Computed values

magnesium beryllium telluride (MgBeTe2) in I-42d, Sb_Te; the study of a defect (r2SCAN+rVV10, along one configuration coordinate); room-temperature width of the acceptor's emission band 0.32 eV; defect's Huang-Rhys factor 8.7
Na2Ti4O9 in C2/m; DFT (r2SCAN); formation energy -3.08 eV per atom
LiPd3 intermetallic in Pm-3m; DFT (r2SCAN); density 9.52 g/cm³; cohesive energy 3.72 eV/atom; states at Fermi level 1.063 per eV per atom
barium lanthanum manganese oxide (BaLa2MnO5) in I4/mcm; r2SCAN+U; largest atomic moment 3.88 μB; magnetisation 0.00 T; lead of parallel spins over the best other order -12 meV per magnetic atom
Ti2TaAl intermetallic in I4/mmm; DFT (r2SCAN); shear modulus 67.2 GPa; Young's modulus 174 GPa
YSc7O12 in C2/c, (111) surface; DFT (r2SCAN); surface energy 1.10 J/m²
calcium beryllium nitride (CaBe8N6) in P-6; r2SCANh; volume 7.9 Å³ per atom
MoGeSi in Cmcm, (001) facet; DFT (r2SCAN) (remark: on (001), next to Mo and Si); energy of H2's fragments side by side in r2SCAN -0.50 eV
B5AsP4 in I-4; r2SCAN+rVV10; density 3.50 g/cm³; energy above competing phases 6 meV/atom; cohesive energy 5.29 eV/atom
CoSc9Al2Ta3Nb9O48 in P1; DFT (r2SCAN) (remark: the magnetic order is undecided); largest atomic moment 2.89 μB; magnetisation 0.06 T; lead of parallel spins over the best other order -1 meV per magnetic atom
RhHg2 intermetallic in P4/mmm, (101) facet; r2SCAN+rVV10; work function 4.46 eV
silver gold scandium oxide (AgAuSc2O4) in P-6m2; hybrid DFT (HSE06); volume 13.8 Å³ per atom